Simulation summary

r2SCAN+rVV10 run on Si(001)-2×1 with all other surface sites capped by H, band of the bend of SiH bonded to Cl and two Si (the higher in wavenumber of 2 such; one mode per cell) at the reacting site before the step Cl* + H* → HCl(g) (with both atoms from the first of two neighbouring top atoms that aren't dimerised (SiH-Cl and SiH-H); each site atom also has an outer H), slab model with a cell area of 2.4 nm² finished: harmonic wavenumber = 772 cm-1, harmonic wavenumber with D in place of H = 565 cm-1